Calculated properties

[HSE06] Pt on Si's site with added H near the interface of SiO2 on Si0.75Ge0.25(001) strained to Si, 3.4 Å into the Si0.75Ge0.25 from interface 1 (remark: one site in one model; this method missed its lab check): isotropic 195Pt hyperfine parameter at the most spin-polarized atom in charge state 0 = -253.9 MHz